DFT results

compound	symmetry	functional	formation energy [eV atom⁻¹]
Cr2V7O10	P-1	r²SCAN+U	-2.17